Computed values

## tetragonal GeSc2Te4 (space group I-4m2, tetragonal)
MACE-MPA-0 (machine-learned potential) results
volume: 29.6 Å³ per atom

## rhombohedral zinc silicon nitride (space group R3m, rhombohedral), +0.5% equibiaxial strain in (0001)
PBEsol results
volume: 10.5 Å³ per atom